| Compound | Symmetry | System | Functional | Remark | E_f [eV] |
|---|---|---|---|---|---|
| Gd3ONSe2 | #12 | V(Se)⁰ defect, 4i site at (0.21, 0, 0.15), Se-rich conditions | r2SCAN | - | 4.7 |
| Ta2Pt3S8 | #55 | V(S)⁰ defect, Wyckoff position 4h (0.07, 0.37, 0.5), in the S-rich limit | r2SCAN | - | 2.3 |
| Sr3YRhO6 | #167 | V(Y)⁰ defect, Y-rich | r2SCAN | - | 9.5 |
| LaAuSb | #194 | V(Au)⁰ defect, Au-rich | r2SCAN+rVV10 | - | 0.8 |
| K4PdP2S8 | #2 | V(S)⁰ defect, 2i site at (0.22, 0.53, 0.82), S-rich conditions | r2SCAN+rVV10 | - | 1.5 |
| HfZr4N | #15 | V(N)⁰ defect, N-rich | r2SCAN | - | 4.0 |
| rhombohedral Ni3Se2 | #155 | V(Se)⁰ defect, Se-rich | r2SCAN | ends as Ni on Se's site beside a vacancy of Ni | 3.6 |
| CsAgNpS3 | Cmcm | neutral Cs vacancy, Cs-rich | r2SCAN+rVV10 | - | 4.0 |
| AgZnAsS3 | #9 | V(Ag)⁰ defect, Ag-rich | r2SCAN | - | 1.2 |
| SrZn2Ge2 | #139 | V(Sr)⁰ defect, Sr-rich | r2SCAN | - | 2.6 |
| SrRu2Ge2 | #139 | V(Sr)⁰ defect, Sr-rich | r2SCAN | - | 3.9 |
| ZrMoGe | Pnma | neutral Zr vacancy, Zr-rich | r2SCAN | - | 3.6 |